DFT-r2SCAN gives the (101) surface of Sc5Ru4In [P4/mmm] (9.4 Å film) a density of states within about 0.2 eV of the Fermi level of 0.763 states/eV per atom.

DFT-PBEsol predicts that Zr2Sn [I4/mmm, tetragonal] has a density of states within about 0.2 eV of the Fermi level of 0.801 states/eV per atom, a mean Fermi velocity of 2.869 10⁵ m/s, a shear modulus (Hill average) of 46.81 GPa, a Young's modulus (Hill average) of 123.1 GPa, an elastic constant C11 of 149.6 GPa and an elastic constant C12 of 116.8 GPa.

r2SCAN+SOC predicts that the Ba8Ca(101) surface [I4/mmm, tetragonal] (thickness t = 11.2 Å) has a density of states within about 0.2 eV of the Fermi level of 1.815 states/eV per atom.

r2SCAN+D3(BJ) predicts that an ultrathin sheet of Ti2Sn2SSe7 [Cm, monoclinic] (thickness of 2 layers) has a density of states within about 0.2 eV of the Fermi level of 0.184 states/eV per atom.